Calculated properties

## InGaZnO4:Ti (R3m, 25% substitution on the Zn site, [Ti] = 3.1×10²¹ cm⁻³), layered Ga/Zn ordering, periodically repeated neutral impurities of Cs symmetry, r2SCAN lattice of the pure host crystal, spin-orbit coupling not included
TASK on r²SCAN geometries results
remark: not checked against measurements; another form is close in energy, and other methods may prefer it; dopant states pin the Fermi level, so the carrier count is an estimate; the valence band edge is ill-defined
mean energy of the lowest majority-spin Ti d level in the conduction band above the valence band edge: 3.66 eV
bottom of the lowest-lying majority-spin titanium d band in the conduction band above the valence-band edge: 3.55 eV
top of the lowest Ti d level for majority spin inside the conduction band, VBM-referenced: 3.76 eV
degree of filling of the lowest majority-spin titanium d impurity level in the conduction band: 100 %
localisation on the Ti atom of the lowest majority-spin Ti d band in the conduction band: 83 %

## zinc-blende GaP (F-43m), O on P's site next to Zn on Ga's site, charge -1, spin 1/2, about Cs symmetry, nucleus: Ga with 4 P at 2.35 to 2.37 Å, 3.92 Å from the atom with the most spin, mean of 2 alike
r²SCAN on HSE06 geometries results
remark: this charge is never the stable one
∫(ρ↑ − ρ↓) dV over the atom's Voronoi cell: 0.026 electrons

## aluminum nitride (AlN), point defect P_Al, total magnetic moment 0 μB for q = +2 and 1 μB for q = +1
HISS results
remark: one charge is never the lowest (negative U); such barriers missed their lab check, and real ones can be far lower
hole capture barrier Eb (classical, CCD, initial charge state q = +1): 1.69 eV

## polar orthorhombic Hf0.5Zr0.5O2 (space group Pca2_1) with 6.25% of the cations replaced by Ba and 12.5% by Ta, 0 GPa, one Hf13Zr13Ta4Ba2O64 quasirandom supercell, spatially uniform +P to −P switching, tetragonal pathway
r²SCAN results
remark: not checked against measurements
activation barrier for ferroelectric switching: 36.7 meV per formula unit
end-point energy difference of the switching path (final minus initial) at fixed dopant arrangement: -19.0 meV per formula unit
switched charge density along c divided by two (Ps): 48.0 μC cm⁻²

## sapphire (alumina), point defect Co_Al, charge +1, spin 1/2, about C3 symmetry, nucleus: O with 3 Al at 1.88 to 2.01 Å and 1 Co at 1.90 Å, 1.9 Å from the atom with the most spin, mean of 3 alike
HSE results
isotropic hyperfine interaction with the oxygen-17 nucleus: 0.06 MHz
¹⁷O anisotropic HFCC A_aniso (A∥ = A_iso + 2A_aniso): 6.24 MHz
quadrupolar coupling constant χ of oxygen-17: -5.06 MHz
ηQ: 0.64
∫(ρ↑ − ρ↓) dV over the atom's Voronoi cell: -0.027 electrons
p contribution to the site's PAW-sphere spin magnetisation: -0.025 electrons

## SiH3N(CH3)2 adsorbed on Ru/Si-terminated CsCl-type RuSi(110) precovered with 2.1 tmm per nm², 0.97 nm² cell, tmm: trimethylenemethane
RPBE//rev-vdW-DF2 results
remark: the same calculation in rev-vdW-DF2 missed its lab check on clean surfaces; an adsorbed state may be short-lived; it may split as it lands
energy of adsorption (negative = exothermic): -0.64 eV
ΔE_ads relative to the clean surface (positive = weaker adsorption): 0.25 eV

## CH3 adsorbed on Si(111), with one H on each top Si atom, coverage 0.87 per nm², intact
HSE06-D3//r²SCAN+rVV10 results
remark: not checked against measurements; at best metastable, as a reacted form is lower in r2SCAN+rVV10; a bond of the surface opens
adsorption energy, defined as E(adsorbate/surface) − E(surface) − E(free adsorbate): -0.62 eV

## hydroxylated m-HfO2(-111) slab with 2.3 singly coordinated and 2.3 bridge-bonded OH groups per nm² of surface, C atom (bonded to 3 H and Hf) of intact adsorbed HfCp2Me2, adsorbed at an areal density of 0.76/nm²
PBEsol ΔSCF on r²SCAN+rVV10 geometries results
remark: its lab check passed, but had no case like this
C 1s binding energy (referenced to the vacuum level of the adsorbate-free surface, calibrated to one measured line): 288.35 eV

## B/P co-doped amorphous silica (3 B and 2 P per 14 Si, Si28B6P4O75 supercell), reaction B-O + H2S → B-SH + H-O of one molecule with one B-O bond, at one 1.37 Å bond of the attacked BO3 unit, selected for low transition-state energy, the leaving O bridging 1 B and 1 Si at an angle of 118°
PBE0-D3(BJ) on r²SCAN+rVV10 geometries results
remark: the glass is a bond-switching model
calculated band gap at Γ of the host cell before the molecule is added: 7.73 eV
calculated Eg(Γ) of the cell in the reactant complex: 6.47 eV

## hydroxylated monoclinic ZrO2(-111), with 4.5 bridging OH per nm², C atom (bonded to 2 H, C and Ga; C-C 1.53 Å, C-Ga 1.98 Å; one of 2 alike) of intact adsorbed GaEt3, coverage 0.75 per nm²
r²SCAN+rVV10 results
remark: a bond of the surface opens
minimum C–H bond length: 1.09 Å
longest C–H bond: 1.10 Å
vertical distance above the highest heavy atom of the adsorbate-free surface: 3.8 Å

## the gas-phase ligand exchange MoH2(EtCp)2 + SiH2Cl2 → MoH(EtCp)2Cl + SiH3Cl
ωB97X-D3(BJ) results
reacting Mo-H bond length in reactant 1: 1.67 Å
Mayer bond order of the reacting Mo-H bond in the first reactant: 0.84
first reactant's Hirshfeld charge on molybdenum: 0.35 e
length of the reacting Si–Cl bond in the second reactant: 2.04 Å
Mayer bond index for the Si-Cl bond that reacts in the second reactant: 1.18
Hirshfeld partial charge on the Si atom of the second reactant: 0.35 e

## single-layer WSe2 with an amorphous HfO2 overlayer, O atom (bonded to 2 Hf at 1.96 to 2.00 Å with an angle of 107°; 3.9 Å from the defect's centre; 0.8 Å into the amorphous HfO2 from the interface) at a Se vacancy with added 2 H (charge 0; 2.0 Å into the monolayer WSe2 from the interface) in a stack
r²SCAN ΔSCF on HSE06+D3(BJ) geometries results
remark: atoms' shifts narrowly missed their lab check; one small model of the interface
oxygen 1s binding energy minus its average over the interior of the amorphous HfO2 lacking the defect: -0.63 eV